Simulation summary

## monoclinic Mg2ZnN2(100) slab [C2/m], 9.3 Å film
BEEF-vdW results
remark: doubtful: it includes the strain energy of another functional's geometry
specific surface energy: 1.01 J m-2